| Compound | Symmetry | Theory | Calculated least direct gap [eV] | Calculated band gap with spin-orbit coupling [eV] |
|---|---|---|---|---|
| Sr₃ScSb₃ (strontium scandium antimonide) | P2₁/c, no. 14 | r2SCAN+rVV10 | 1.38 | 1.32 |